r²SCAN run on Mn3FePt6 (Cm) finished: calculated band gap = 0.00 eV
r²SCAN run on ThBeSbN (P4/nmm) finished: shear modulus G = 36.9 GPa, Young modulus = 95.7 GPa
r2SCAN+rVV10 run on brucite (magnesium hydroxide) finished: calculated density = 2.47 g/cc, decomposition energy ΔE_d (compound minus competing phases) = -21 meV atom⁻¹, crystal binding energy relative to isolated atoms = 4.35 eV/atom; vs experiment: density = 2.36 g/cm³ (brucite), cohesive energy = 2007 kJ/mol (standard enthalpy of atomization)
r²SCAN run on K (potassium) (P6_3/mmc), (110) surface plane finished: vacuum work function = 2.35 eV; vs experiment: K (Im-3m): work function = 2.39 eV (single crystal, (110) face)
r2SCAN+rVV10 run on Pb4AsP3 (P-3) finished: shear modulus G = 15 GPa, Young modulus = 38 GPa
r2SCAN+rVV10 run on Ba3LaZr2Ti2N8 (Cm) finished: spectral width of the transparent region above the lowest plasmon frequency = 0.01 eV, width of the spectral range with hyperbolic behavior = 0.13 eV, C* = 7, lightness in CIE L*a*b* colour space = 56, a* (+ red, − green) = -5, b* value = -6
r2SCAN+DMFT at 600 K with a fixed double counting, paramagnetic, from the conductivity under 0.5 eV run on FeNiB2 (P2_1/m), double counting: fixed, bands: r2scan, kelvin: 600, wavelength: 5000 finished: ħω_p (DMFT, σ(ω) integrated from 0 to 0.5 eV) = 3.26 eV
Boltzmann equation in PET-MAD, on a structure that the potential relaxed and DFT didn't run on K2Si2O5 (potassium disilicate) (R-3), temperature: 300 finished: phonon ⟨Γ/ω⟩ at 300 K (MLIP, BTE) = 10.15 %
HSE06 run on In2Sb2B3N3Te6 (P3) finished: calculated lowest direct bandgap = 1.15 eV
r²SCAN run on Co5Si9P (P-1) finished: calculated density = 5.15 g/cc, decomposition energy ΔE_d (compound minus competing phases) = 13 meV atom⁻¹, crystal binding energy relative to isolated atoms = 5.00 eV/atom, N(E_F) = 0.27 per eV per atom
a hydrogen-like model (on r2SCAN+rVV10's band mass) run on CsK2P (Fm-3m), K vacancy defect (remark: a hydrogen-like estimate) finished: acceptor ionisation energy (E_A − E_V) = 0.05 eV, energy separation between the deepest defect level and the nearest band edge = 0.05 eV
r2SCAN+DMFT at 600 K with a fixed double counting, paramagnetic, from the conductivity under 0.5 eV run on CaCoGe (P4/nmm), double counting: fixed, bands: r2scan, kelvin: 600, wavelength: 5000 finished: ħω_p (DMFT, σ(ω) integrated from 0 to 0.5 eV) = 3.35 eV